Computed values

At the r2SCAN+D3(BJ)-ATM level, Sr-site Lu in tetragonal perovskite HfSrO3 (on 1 of 6 sublattice sites) (remark: doubtful: the cell's symmetry or starting geometry may have kept it from a lower structure) shows a substitution energy of 2.6 eV. At the GGA-PBEsol level, Y-site Sc in Y3La5Sb8 (No. 166) (on 1 of 6 sublattice sites) shows a substitution energy of 0.7 eV. According to MACE-MPA-0 (machine-learned potential), Ba-site Ca (site 1 of 2) in TiBaO3 (No. 20) (on 1 of 6 sublattice sites) has a substitution energy of 0.3 eV. According to WC, Zr-site Y in c-Zr3N4 (No. 220) (on 1 of 12 sublattice sites) (remark: doubtful: it includes the strain energy of another functional's geometry) has a substitution energy of 1.3 eV.